gas-phase dissociative electron attachment e⁻ + Ir(acac) → Ir + acac⁻, acac: acetylacetonato; CCSD(T)//ωB97X-D3(BJ) (remark: not checked against measurements; some of this molecule's thresholds have a large triples correction; includes a large, rough spin-orbit shift); thermodynamic threshold (T = 0 K): 0.55 eV